Compound; Functional; Remark; per-path rate constant for interlayer exchange down the step at 25 °C [s⁻¹]; per-path rate constant for interlayer exchange down the step at 100 °C [s⁻¹]; per-path rate constant for interlayer exchange down the step at 250 °C [s⁻¹]; per-path rate constant for interlayer exchange down the step at 400 °C [s⁻¹]
single hafnium adatom at an A-type step, with its square microfacet, on Ag(111); transition-state theory on PBEsol with r2SCAN+rVV10's prefactor; "the same calculation in r2SCAN+rVV10 missed its lab check on barriers; the adatom is metastable, as it's lower once it enters or rearranges the surface; the prefactor is assumed, and may be tenfold off; only a scale, as the barrier is under 3 kT"; 1.3e+12; 1.3e+12; 1.3e+12; 1.3e+12
Ru(0001) B step with a triangular microfacet, Ta at every third edge position and a single Ru adatom at it; transition-state theory on r2SCAN+rVV10 with PBEsol's prefactor; "this method missed its lab check on barriers; the program warned about an electronic state; the slab's magnetism may be an artefact; the added element's arrangement is assumed; the prefactor is assumed, and may be tenfold off"; 240; 26000; 5.7e+06; 1.1e+08
a single Ta adatom at an A step (with a square microfacet) of Cu(111); transition-state theory on RPBE with r2SCAN+rVV10's prefactor; "the same calculation in r2SCAN+rVV10 missed its lab check on barriers; the adatom is metastable, as it's lower once it enters or rearranges the surface; functionals disagree on its spin; the prefactor is assumed, and may be tenfold off; only a scale, as the barrier is under 3 kT"; 1.3e+12; 1.4e+12; 1.4e+12; 1.5e+12
single Al adatom at an Ti-substituted B-type step of Al(111), with every second edge atom replaced by Ti; transition-state theory on RPBE with PBEsol's prefactor; "the same calculation in r2SCAN+rVV10 missed its lab check on barriers; the slab's magnetism may be an artefact; the added element's arrangement is assumed; the prefactor is assumed, and may be tenfold off; only a scale, as the barrier is under 3 kT"; 2.8e+12; 2.8e+12; 2.8e+12; 2.9e+12